{"formula": "step ZrI₄* + H* -> ZrI₃* + HI* over Al-terminated D0₂₃ ZrAl₃(110)", "xc": "rev-vdW-DF2", "remark": "the saddle is only one stage's, and another may be higher; DFT didn't follow the whole path", "Zr-I bond length in the transition state (breaking bond) [Å]": 3.07, "I-H bond length in the transition state (forming bond) [Å]": 1.81, "magnitude of the imaginary vibrational wavenumber at the saddle point, slab kept rigid [cm-1]": 402, "net adsorbate charge at the transition state from Bader analysis [e]": -0.93, "ZPE correction to the forward barrier [eV]": -0.06}